First-principles data

compound & symmetry & theory & result \\
\hline
Rb4Mg3VF12 & Im-3m & r2SCAN+U & electron effective mass m* 0.48 m₀ \\
orthorhombic NiMg2Ba & Cmcm & r2SCAN meta-GGA & Ba 5d projected DOS at the Fermi level (states/eV per Ba atom) 0.95; Ni 3d projected DOS at the Fermi level (states/eV per Ni atom) 0.50 \\
trigonal GdRb3Sb2O6 & P-3m1 & r2SCAN meta-GGA & electron effective mass m* 0.96 m₀ \\
TiNiRhIn & F-43m & r2SCAN meta-GGA & formation enthalpy -0.5 eV per atom \\
Li2Cu2ZrS4 & C2/m & r2SCAN meta-GGA & 3d orbital population per Cu atom (occupied states) 9.7; barycentre of the filled part of the Cu 3d band referenced to the valence band edge Ev -2.38 eV; 4d orbital population per Zr atom (occupied states) 2.7; 3p orbital population per S atom (occupied states) 4.9; barycentre of the filled part of the S 3p band referenced to the valence band edge Ev -3.69 eV \\
tetragonal Ni15Mn4V & P4/mmm & r2SCAN meta-GGA & formation enthalpy -0.2 eV per atom \\
Bi2SbTe3 & P-3m1 & r2SCAN+rVV10 & Sb–Te nearest-neighbor distance 3.01 Å; shortest Bi–Bi bond length 3.03 Å; Bi–Te nearest-neighbor distance 3.07 Å \\
rhombohedral Hg2KRbBr6 & R3 & r2SCAN+rVV10 & 4p orbital population per Br atom (occupied states) 5.6; barycentre of the filled part of the Br 4p band referenced to the valence band edge Ev -1.70 eV \\
monoclinic CuK2Te2 & C2/m & r2SCAN+rVV10 & mean Bader charge on potassium atoms 0.79 e; mean Bader charge on copper atoms 0.08 e; mean Bader charge on tellurium atoms -0.83 e \\
hexagonal InScO3 & P63/mmc & r2SCAN meta-GGA & calculated E_gap 3.0 eV \\
orthorhombic Zn13Cu3 & Amm2 & r2SCAN meta-GGA & average Bader volume of Cu 13.0 Å3; average Bader volume of Zn 13.5 Å3 \\
Tl2GeSe3 & P-1 & r2SCAN+rVV10 & hydrostatic pressure coefficient of the energy gap -118 meV/GPa; calculated derivative of the band gap with respect to ln V 2.51 eV; calculated rate of change of the minimum vertical gap with the natural logarithm of volume 3.11 eV; bulk modulus of elasticity 21.2 GPa \\